Calculated properties

Q: What does r2SCAN give for amorphous indium gallium tin oxide with In:Ga:Sn = 1:1:1 (remark: a learned potential made the glass)?
A: The mean bond length between In and O is 2.193 angstrom and the mean bond length between Sn and O is 2.075 angstrom.

Q: What does RPBE//r2SCAN+rVV10 give for a neutral N atom on C's site in H-saturated 3C-SiC(001) (2×1) surface (A = 1.52 nm² per surface cell) (remark: r2SCAN+rVV10 missed its lab check)?
A: The ΔE_seg from layer 8 to layer 2 (negative values favour segregation) is 0.34 eV, the segregation energy from the eighth atomic layer to the fourth atomic layer (between the dimer rows) (negative if favourable) is 0.21 eV, the segregation energy from the eighth atomic layer to the fourth atomic layer (under a dimer row) (negative if favourable) is 0.20 eV and the E_seg(8→6) (negative = favourable) is 0.14 eV.

Task: estimate the LAK on r2SCAN geometries result for an In atom (bonded to 6 O at 2.08 to 2.47 Å) in a-InGaZnO (In:Ga:Zn = 2:3:1) (pristine structure from quench run 8) (remark: such values missed their lab check, which had only other elements; a learned potential made the glass).
Answer: ¹¹⁵In NMR quadrupolar coupling parameter C_Q -250 MHz

Task: estimate the r2SCAN molecular dynamics result for a recoil event initiated on the nitrogen sublattice of cubic BN (space group F-43m) (E_PKA = 29.7 eV, one run, T = 0 K, 184 atoms, CN = 4 (B), initial velocity ≈3° off [100] and 52° off the PKA→bonded neighbor vector, impact parameter b = 0.2 Å to N 3.6 Å ahead).
Answer: E_kin of the PKA at 26.95 fs 1.31 eV, E_kin of the PKA at 39.63 fs 0.20 eV, E_kin of the PKA at 58.65 fs 0.06 eV, E_kin of the PKA at 87.87 fs 0.03 eV and E_kin of the PKA at 131.21 fs 0.35 eV

Q: What does binary-encounter-Bethe (BEB) theory on Hartree-Fock orbitals with an ωB97M-V threshold give for gaseous InMe(iPr) (name: isopropyl(methyl)indium) (remark: this method missed its lab check)?
A: The total electron ionization (EI) cross-section maximum is 15.9 Å².

Q: What does transition-state theory with Eckart tunneling on ωB97M-V//ωB97X-D3(BJ) give for the silylation channel of the gas-phase MoO2F2 + Si2Cl6 reaction leading to MoO2(SiCl3)F + SiCl3F (remark: not checked against measurements)?
A: The log10 of the per-collision reaction probability at 100 °C in the high-pressure limit is -33.0, the log10 of the per-collision reaction probability at 200 °C in the high-pressure limit is -27.3, the log10 of the per-collision reaction probability at 300 °C in the high-pressure limit is -23.6 and the log10 of the per-collision reaction probability at 400 °C in the high-pressure limit is -21.0.

Task: estimate the r2SCAN+rVV10 result for a (111) superlattice of perovskite SrZrO3 and BaZrO3 (3 and 1 cation planes in turn, stress-free, space group P21, pseudocubic axes a ≤ b ≤ c) (remark: not checked against measurements).
Answer: cell length a 4.116 angstrom, unit-cell edge length b 4.129 angstrom, c-axis length 4.129 angstrom, formula unit volume Vfu 70.18 Å3, average M–X–M angle between connected octahedra 159.2 degrees and maximum angular distortion of the unit cell from 90° 0.1 degrees

Task: estimate the harmonic transition-state theory on r2SCAN+rVV10//rev-vdW-DF2 result for dissociation of adsorbed CH3CH2CH3 into CH3CHCH3* and H* on Al-terminated Ni2Al3(10-11) (remark: the same calculation in rev-vdW-DF2 missed its lab check on barriers).
Answer: log10 of the forward rate coefficient in s⁻¹ at 200 °C 1.8, log10 of the forward rate coefficient in s⁻¹ at 300 °C 3.5, log10 of the forward rate coefficient in s⁻¹ at 400 °C 4.8, log10(k_rev/s⁻¹) at 300 °C, per site at unit coverages -0.4 and log10 of the reaction probability per incident gas molecule at 300 °C -8.8

Task: estimate the rev-vdW-DF2 on r2SCAN+rVV10 geometries result for the reaction Ge-S + HCl → Ge-Cl + H-S of one molecule with one Ge-S bond in non-crystalline GeS2 (for cleavage of one 2.35 Å bond selected for a low transition-state energy, where the attacked Ge has 2 S neighbors and the departing S has 2 Ge neighbors, with an Ge–S–Ge angle of 83°) (remark: barely checked against measurements; a learned potential made the glass; probably about 0.2 eV too low, to judge by coupled cluster on molecules; the attacked bond doesn't fully break).
Answer: ΔE‡ (relative to the separated gas molecule and glass) -0.10 eV

Task: estimate the r2SCAN result for an O vacancy with 2 neighboring O replaced by 2 N, near the a-HfO2/a-In2O3 interface (z = 5.4 Å into amorphous HfO2, with z = 0 at interface 1) (remark: one site in one model; shallow levels aren't counted; involves a charge at which two N have bonded as N2 or its anion; the defect moves or rebonds away from this site).
Answer: charge state stable throughout the band gap of amorphous In2O3 6 e

Task: estimate the RPBE//r2SCAN+rVV10 result for the reaction In* + F* + Hacnac(g) → In(acnac)* + HF(g) (acnac = 4-iminopent-2-en-2-olate) at a top In atom (originally bonded to 6 F) on InF3(01-12) (surface area of 1.17 nm² per cell) (remark: not checked against measurements).
Answer: ΔE_rxn for the ligand-uptake step 0.30 eV

Task: estimate the r2SCAN result for an O atom (bonded to 2 Ga and 1 Zn; 2.55 Å from the defect) at an O vacancy holding two H (charge 0; as two H on metals; the missing O was bonded to 2 Ga and 2 Zn; nearest metals Ga at 2.2 Å, Ga at 2.4 Å, Zn at 2.5 Å, Zn at 2.6 Å and Ga at 3.6 Å) in amorphous Ga-Zn-O with Ga:Zn = 2:1 (remark: not checked against measurements; a learned potential made the glass; with the core hole its sign may differ).
Answer: O 1s binding energy shift in the initial-state approximation, relative to the O mean in the pristine film -0.01 eV and initial-state contribution to the O 1s binding energy shift, referenced to the same atom with no defect present -0.04 eV

Task: estimate the rev-vdW-DF2 result for substrate-free 1L 1T-PtSe2 containing an intralayer B interstitial (remark: such values missed their lab check).
Answer: (0/+) level relative to the valence band maximum 0.20 eV, (0/+) level's depth below the conduction band minimum 1.10 eV, defect level ε(+1/0) with respect to the vacuum level -5.66 eV, (-/0) level relative to the valence band maximum 1.11 eV, (-/0) level's depth below the conduction band minimum 0.19 eV and defect level ε(0/-1) with respect to the vacuum level -4.75 eV

Q: What does PBEsol give for the band of the symmetric N-H stretch of hydrogen-bonded NH2 bonded to Al (2 modes per cell) at the reacting site after the step N-H* + N-Hf(NH2)3* → (N)2Hf(NH2)2* + NH3 (earlier: HfCl4 binds at N-H and loses Cl as HCl, then NH3 replaces the grafted group's Cl with NH2, releasing HCl (three times)) on AlN(10-10), with one NH2 on each top Al and one H on each top N (0.9 nm² cell) (remark: the product may have lower forms)?
A: The harmonic freq. (intensity-weighted avg.) is 3295 cm^-1.

Q: What does rev-vdW-DF2 give for MoF5* + SiH3* → MoF4* + SiH3F* on Mo/Si-terminated t-MoSi2(110) (remark: this method missed its lab check; a lower path, on which other bonds change too, may exist)?
A: The activation barrier with respect to the separately adsorbed reactants is 0.75 eV.

Task: estimate the r2SCAN on HSE06 geometries result for the Ti_Si–F_C complex in 4H-SiC (space group P6_3mc) (4H polytype, charge 0, spin 1/2, on the hexagonal site of Si and the quasi-cubic site of C, about Cs symmetry, nucleus: Ti with 3 C at 1.99 to 2.08 Å and 1 F at 2.02 Å, part of the defect and with the most spin) (remark: not checked against measurements).
Answer: quadrupole coupling constant eQV_zz/h for titanium-47 23.2 MHz

Task: estimate the r2SCAN with semicore states result for a Ga atom (bonded to 4 O at 1.84 to 1.88 Å) in amorphous In-Ga-Zn oxide (In:Ga:Zn = 3:2:1) (defect-free, quenched sample 5) (remark: such values missed their lab check; a learned potential made the glass).
Answer: ⁷¹Ga quadrupolar coupling constant C_Q 10.7 MHz

Task: estimate the HSE06 result for Si replacing In near the interface of an amorphous HfO2 layer on amorphous In3GaZn2O8 (0.4 Å into the amorphous In3GaZn2O8 from interface 2, at a site bonded to 6 O, Fermi level at the VBM of amorphous In3GaZn2O8, against Si and tetragonal In) (remark: one site in one model; includes a wider rearrangement of the stack; not converged with the cell's size; a hybrid's energy for a metal is a doubtful reference; not checked against measurements).
Answer: E_f (q = +1) -5.38 eV

Q: What does a mean-field microkinetic model on optB88-vdW//rev-vdW-DF2 (worse than guessing on published processes) give for thermally activated (plasma-free) ALD of Mo5Si3 on Mo5Si3(110) with Si termination, half-cycles in the order MoF6, SiH2Cl2 (doses: 10 Pa for 2 s then 100 Pa for 10 s, with 5 s purges) (remark: this model missed its lab check; some by-products' volatility is assumed; saturation is unsure, as dense layers rebuild the surface; no growth of Mo5Si3, with solid MoCl2 favoured; that may be false, as this functional puts deposition too far uphill)?
A: The net areal density of Mo atoms added per cycle at 200 °C is 0.00 atoms/nm², the net areal density of Si atoms added per cycle at 200 °C is 0.00 atoms/nm², the net areal density of Mo atoms added per cycle at 300 °C is 0.00 atoms/nm² and the net areal density of Si atoms added per cycle at 300 °C is 0.00 atoms/nm².

Task: estimate the PBE0-D3(BJ)/SMD//B3LYP-D4 result for the splitting of the Ge-Ge bond by aqueous F⁻ in the Ge(GeH3)(OH)2-GeH3 cluster representing germanium (1 further explicit water, etchant at 1 mol/L, associative path) (remark: this method missed its lab check; with so few waters the separated reactants lie too high, so the etchant seems too reactive).
Answer: ΔG of the reactant complex vs. separated reactants (25 °C) -4.5 kJ/mol, Gibbs free energy change at 25 °C from the separated reactants to transition state 1 (Ge-F bond-forming step) 26.3 kJ/mol, G(first intermediate, adduct) − G(separated reactants) at 25 °C 15.0 kJ/mol, G(TS2) − G(separated reactants) for the Ge–Ge bond-breaking step at 25 °C 66.8 kJ/mol, G(INT2) − G(separated reactants) at 25 °C (bond broken, new group on the center) 60.1 kJ/mol and ΔG(TS3, H transfer) vs. separated reactants at 25 °C 77.9 kJ/mol

Task: estimate the r2SCAN+rVV10 result for Pr-substituted m-phase HfO2 (P21/c) with a Pr cation fraction of 6.25% and a compensating O-vacancy fraction of 1.56% (σ = 0, single SQS configuration, Hf30Pr2O63) (remark: not checked against measurements).
Answer: ΔE relative to the polar Pca2_1 phase -19.4 meV per formula unit

Q: What does ωB97M-V//r2SCAN+rVV10 give for CF4 adsorbed on GaN(0001), with NH2 on three in four of the top Ga atoms and NH3 on the rest (coverage 0.95 per nm², intact) (remark: not checked against measurements; the slab has an unscreened polarization field)?
A: The adsorption energy E_ads (negative = exothermic) is -0.21 eV.

Task: estimate the rev-vdW-DF2 result for the band of the antisymmetric deformation of CH3 bonded to N (4 modes per cell) at the reacting site before the step O-H* + O-SiMe2(NMe2)* → (O)2SiMe2* + HNMe2 (earlier: SiMe2(NMe2)2 binds at O-H and loses NMe2 as HNMe2) on amorphous InGaZnO4 surface carrying 6.9 × 10¹⁴ OH/cm² (in-plane cell area of 1.2 nm²) (remark: not checked against measurements; one small patch, and a learned potential made the glass).
Answer: IR intensity per cell with the field normal to the surface 3.9 km/mol

Q: What does r2SCAN+rVV10 give for monoclinic P21/c HfO2 co-doped with Y (6.25%) and W (3.12%) on the cation sublattice (σ = 0, single SQS configuration, Hf29Y2WO64)?
A: The β angle is 99.2 degrees and the cell volume normalized per cation site is 34.50 Å3.